wurtzite ZnO doped with 25% Ca on the cation sites, (0001) film at +3% biaxial strain, one quasi-random Zn36Ca12O48 cell, single domain by DFT (r2SCAN) (remark: not checked against measurements) -> piezoelectric coefficient e33 2.00 C m⁻², piezoelectric coefficient e31 -0.39 C m⁻², piezoelectric coefficient e15 -0.29 C m⁻², piezoelectric modulus e31,f of a laterally clamped film -1.93 C m⁻²
polar orthorhombic (Pca21) Hf0.5Zr0.5O2 with Ba on 6.25% of the cation sites and compensating vacancies on 3.12% of the O sites, (001) film at 0% biaxial strain, one quasi-random Hf15Zr15Ba2O62 cell, single domain, axis 1 the long one and 3 along the polarization as counted from fluorite by DFT (r2SCAN) (remark: not checked against measurements) -> piezoelectric coefficient e33 -1.40 C m⁻², piezoelectric coefficient e31 -1.80 C m⁻², piezoelectric coefficient e32 -2.01 C m⁻², piezoelectric coefficient e15 -0.40 C m⁻², piezoelectric coefficient e24 0.48 C m⁻²
Pca2_1 Hf0.5Zr0.5O2:(Gd,Ti) with 6.25% Gd and 3.12% Ti on the cation sublattice and 1.56% charge-compensating V_O on the O sublattice, stress-free, one quasi-random Zr15Hf14Gd2TiO63 cell, single domain, axis 1 the long one and 3 along the polarization as counted from fluorite by hybrid DFT (HSE06) (remark: not checked against measurements; functionals disagree widely) -> piezoelectric coefficient e33 -1.90 C m⁻²
K-substituted polar orthorhombic HfO2 with K on 6.25% of cation sites and 4.69% of the O sites vacant to compensate it, stress-free, one quasi-random Hf30K2O61 cell, single domain, axis 1 the long one and 3 along the polarization as counted from fluorite by DFT (r2SCAN) (remark: not checked against measurements; the polar phase is strongly distorted) -> piezoelectric coefficient e33 -1.37 C m⁻², piezoelectric coefficient e31 -1.42 C m⁻², piezoelectric coefficient e32 -1.47 C m⁻², piezoelectric coefficient e15 -0.19 C m⁻², piezoelectric coefficient e24 0.43 C m⁻²